Simulation summary

Crystal	Symmetry	Case	Functional	Remark	Result
BaCuZnAl	R3m	-	HSE06	-	enthalpy of formation -0.23 eV/atom
ordered SnS0.4Te0.6	Cm	-2% biaxial strain in the (001) plane	HSE12s	-	computed energy band gap 0.00 eV
NiLuZn	P-62m	-	HISS	-	V/N 17.1 Å³/atom
Cu2ThBr6	P-31m	-	HSE06+D3(BJ)	-	computed direct band gap 3.787 eV
Cs2ZnSnTe4	I-42m	-	PBEsol	-	Debye temperature from elastic constants 128.0 K
ordered CdS0.8Se0.2	R3m	at 4 GPa	HSE06	without LO-TO splitting	ω_max(Γ) 319 cm⁻¹
ordered Mg0.75Zn0.25S0.75Te0.25	R3m	-	PBEsol	-	enthalpy of formation -1.08 eV/atom
Na3AlAsP	C2/m	-	r2SCAN+D3(BJ)-ATM	-	me* 0.48 m0